a mean-field microkinetic model on rev-vdW-DF2 (worse than guessing on published processes) gives thermal ALD of CoSi2 on Si-terminated CoSi2(111) from Co(tmeda)Cl2, then Si2Cl6, then H2 (doses: 10 Pa for 2 s then 100 Pa for 10 s then 100 Pa for 10 s, with 5 s purges, tmeda: tetramethylethylenediamine) (remark: this model missed its lab check; growth from the precursor alone may be false; the precursor already loosens a ligand as it lands; the model has no sink for the precursor's carbon, so any that stays limits growth; some by-products' volatility is assumed; saturation is unsure, as dense layers rebuild the surface; no growth of CoSi2; that may be false, as this functional puts deposition too far uphill; not yet steady) a net areal density of Co atoms added per cycle at 100 °C of 0.0083 atoms/nm² and a net areal density of Si atoms added per cycle at 100 °C of 0.00 atoms/nm².
a mean-field microkinetic model on optB88-vdW//rev-vdW-DF2 (worse than guessing on published processes) predicts that thermal ALD of CoSi on Co/Si-terminated CoSi(100) from Co(CH2CHCH2)(CO)3, then SiH3Cl (doses: 10 Pa for 2 s then 100 Pa for 10 s, with 5 s purges) (remark: this model missed its lab check; growth from the precursor alone may be false; the model has no sink for the precursor's carbon, so any that stays limits growth; no growth of CoSi, with solid C favoured; that may be false, as this functional puts deposition too far uphill; not yet steady) has a net areal density of Co atoms added per cycle at 100 °C of 0.00 atoms/nm² and a net areal density of Si atoms added per cycle at 100 °C of 0.00 atoms/nm².